Formula  Symmetry  System  Theory  Remark  Result
second transition state in the aqueous cleavage of the Si-H bond of SiH(GeH3)(OH)-H (a cluster model of SiGe) by OH⁻  -  3 further explicit waters, etchant at 1 mol/L, associative path; at this point: Si-H breaks  ωB97M-V/SMD//B3LYP-D4  -  WBI of the Si–H bond to the leaving group 0.18; intrinsic atomic orbital partial charge on the central silicon atom 1.20 e; IAO charge on the leaving H -0.44 e
cubic Y2O3  Ia-3  Hf on Y's site, charge -1, on the Y site with 6 O at 2.25 to 2.33 Å, atom: Y with 6 O at 2.24 to 2.46 Å, 3.5 Å from the defect  PBEsol ΔSCF on r2SCAN geometries  such values missed their lab check, which had only other elements  yttrium 3d core-electron binding energy minus its value at the same site in the defect-free lattice -0.91 eV; Y 3d core-level shift with respect to the site-averaged pristine bulk value -0.93 eV